Simulation summary

1. InAl [Fdd2, orthorhombic]: DFT (r2SCAN) (remark: doubtful: it includes the strain energy of another functional's geometry) ΔE relative to the Pmma configuration -20.95 meV atom⁻¹
2. NiZr2Si [Pmmn, orthorhombic]: PET-MAD-S 1.6 (machine-learned potential) ΔE relative to the Pmma configuration -117.7 meV atom⁻¹
3. Zn2NiCoSc2 [Pmna, orthorhombic]: TPSS (remark: doubtful: it includes the strain energy of another functional's geometry) ΔE relative to the Pmma configuration -1.021 meV atom⁻¹